Compound  Case  Theory  Remark  Result
amorphous In-Ga-Zn oxide (In:Ga:Zn = 3:1:1)  O atom (bonded to 2 In and 1 Zn; 3.33 Å from the defect) at an O vacancy holding two H (charge +2; as one H on metal and a hydroxyl; the missing O was bonded to 3 In; nearest metals In at 1.8 Å, In at 2.5 Å, In at 2.7 Å, Zn at 3.3 Å and In at 3.5 Å)  r2SCAN  such values missed their lab check; a learned potential made the glass  quadrupole coupling C_Q of ¹⁷O -4.59 MHz; field-gradient asymmetry η 0.80
bare W(100)  one impact of a neutral 15 eV He atom, incident along the normal, on a line that passes 1.29 Å from W at the top and 1.64 Å from W at the top, slab at 0 K  r2SCAN molecular dynamics  not checked against measurements; one trajectory, not a mean  kinetic energy of the reflected He 11.54 eV; share of its energy that the reflected He keeps 76.9 %; exit angle of the reflected He (from the normal) 38 degrees; scattering angle of the reflected He (from its incident direction) 142 degrees
amorphous indium-zinc oxide (1:1 In:Zn)  Zn atom (bonded to 5 O at 1.95 to 2.16 Å), no defects, quench #3  HSE06 on r2SCAN geometries  such values missed their lab check; a learned potential made the glass  quadrupole coupling C_Q of ⁶⁷Zn 12.6 MHz
monoclinic HfO2(001) between TiN(111) electrodes  O atom (bonded to 4 Hf at 2.09 to 2.24 Å; 4.1 Å into the monoclinic HfO2(001) from the electrode's outer plane) in a stack  r2SCAN  one small model of the interface  Bader charge of O (ground state) -1.38 e; gain of electrons on the atom with a core hole (in the bands within about 1 eV of the Fermi level) 0.00
the reaction SiI* + H* → HI* + Si* on Si-terminated TiSi(210) (axes b < c < a)  -  harmonic transition-state theory on r2SCAN+rVV10//rev-vdW-DF2  the same calculation in rev-vdW-DF2 missed its lab check on barriers; the saddle is only one stage's, and another may be higher; DFT didn't follow the whole path  log10 of the forward rate constant in s⁻¹ (200 °C, per site at unit coverages) -6.1; log10 of the forward rate constant in s⁻¹ (300 °C, per site at unit coverages) -2.7; log10 of the forward rate constant in s⁻¹ (400 °C, per site at unit coverages) -0.3; log10 of the backward rate constant in s⁻¹ (300 °C, per site at unit coverages) 4.8
an isolated pair of neutral Nb and Lu atoms  lowest electronic state found, head-on collision, by centre-of-mass energy  scalar-relativistic LDA  not checked against measurements  distance of closest approach (at 1 eV) 1.784 Å; distance of closest approach (at 3 eV) 1.713 Å; distance of closest approach (at 10 eV) 1.572 Å; distance of closest approach (at 30 eV) 1.390 Å; distance of closest approach (at 100 eV) 1.147 Å; distance of closest approach (at 300 eV) 0.926 Å
bilayer H-MoTe2 at 0° twist with one layer sliding from the AbA BcB to the AbA CaC configuration  out-of-plane pressure of 0.5 GPa, stacking labeled bottom to top, anions in uppercase  rev-vdW-DF2  the same calculation in r2SCAN+rVV10 missed its lab check; sensitive to the choice of valence shells  width of a shear domain wall (Frenkel-Kontorova model) 2.95 nm
the gas-phase dissociative electron attachment e⁻ + SbH2Ph → SbH2 + Ph⁻  -  B2GP-PLYP-D3(BJ)//ωB97X-D3(BJ)  not checked against measurements  thermochemical threshold energy at 0 K 1.80 eV